Calculated properties

## Li2SrBr4 (Imma, no. 74)
a calculation of Eu²⁺'s light (r2SCAN+U ΔSCF and a learned potential's force constants) results
FWHM of the Eu²⁺ emission band at room temperature: 246 meV